- TiOF2·2H2O [P21]: r2SCAN+rVV10 net spin moment 0.00 μ_B/atom
- Ti₃Al₂Bi [P4/nmm]: r2SCAN G-modulus 30 GPa, Young's modulus E 75 GPa
- Sr₃Sn₂Se₂S₃ [R3̄m]: r2SCAN volume 27.8 A^3/atom
- SiN [Cmc2₁]: HSE06 heat of formation -0.90 eV atom⁻¹
- ordered In₀.₅GaAl₀.₅O₃ (100) surface [P2₁/m]: r2SCAN surface energy 0.54 J/m2
- LuPd₃ [Pm3̄m]: r2SCAN+rVV10 heat of formation -0.93 eV atom⁻¹
- Y₈Zr₄Co₅Al [Immm]: r2SCAN crystallographic density D_x 5.66 g/cm^3, formation energy with respect to competing phases 84 meV atom⁻¹, atomization energy per atom 4.74 eV atom⁻¹, N(E_F) 0.74 per eV per atom
- CaLu2O4 [Pnma]: r2SCAN+U ΔSCF, scaled to measurement estimated lowest 4f→5d absorption energy of Ce³⁺ 2.86 eV
- Mn₂TiO₆ [Pnnm], neutral Va_{O} defect, O-rich conditions: r2SCAN E_form 2.81 eV
- Ba₆ZrO₈ [Fm3̄m]: r2SCAN bulk modulus B_0 80 GPa
- Ga2SbP [I-42d]: r2SCAN+rVV10 G-modulus 45 GPa, Young's modulus E 112 GPa
- CsLa₆Ta₁₁WO₄₀ [P1̄]: r2SCAN heat of formation -3.18 eV atom⁻¹